Simulation summary

compound; case; theory; remark; result
β-Si3N4(0001) surface with initial F and NH coverages of 6.0 and 6.0 nm⁻², respectively, after uptake of 4.0 HF per nm²; reaction HF(g) → HF(surface, split or whole), 1.50 nm² cell; rev-vdW-DF2//r2SCAN+rVV10; "not checked against measurements; a rebuilt layer, which a real surface needn't reach"; "mean ΔE_rxn from zero up to this coverage -0.83 eV; mean reaction energy between 2.7 nm⁻² and this coverage -0.71 eV"
CH adsorbed on Ir(111) precovered with 5.8 I per nm²; 1.03 nm² cell; rev-vdW-DF2; -; "minimum adsorbate–surface C–Ir distance 1.99 angstrom; C–H bond length in the adsorbate 1.10 angstrom"
reaction cyclo[CCCHCHCH]* → CCHCHCHC* on Si/Ti-terminated C54-TiSi2(131) (axes a < b < c); -; harmonic transition-state theory on RPBE//rev-vdW-DF2; -; "lg(k_fwd/s⁻¹) at 200 °C -2.9; lg(k_fwd/s⁻¹) at 300 °C 0.0; lg(k_fwd/s⁻¹) at 400 °C 2.0; base-10 logarithm of the reverse reaction rate constant in s⁻¹ at 300 °C 4.2"
a-InGaZnO (In:Ga:Zn = 5:1:3); "O atom (bonded to 3 In; 3.22 Å from the defect) at interstitial H (charge -1; as a hydroxyl; nearest metals Ga at 2.4 Å, In at 2.4 Å, In at 2.7 Å, Ga at 2.9 Å and In at 2.9 Å)"; r2SCAN; "not checked against measurements; a learned potential made the glass; the structure isn't a minimum in HSE06; metals trap two of the electrons, and in HSE06 such forms are almost never as stable as charge +1; includes a lasting rearrangement of the glass; without the cell's charged background, about 0.2 eV higher per unit of positive charge; with the core hole its sign may differ"; "O 1s XPS binding energy shift (initial-state approximation) referenced to the mean of all O sites in the defect-free film -0.20 eV; O 1s binding energy shift without final-state effects, relative to the same atom in the absence of the defect 0.13 eV"